Simulation summary

We ran r²SCAN on hexagonal Mn6ErGe6 in P6/mmm and found that its resistivity times mean free path along worst axis is 93.6 ×10⁻¹⁶ Ω m².
We ran r²SCAN on orthorhombic Al5Ni3La2 in Ibam and found that its resistivity times mean free path along worst axis is 53.3 ×10⁻¹⁶ Ω m² and its spin polarisation of current is 1 %.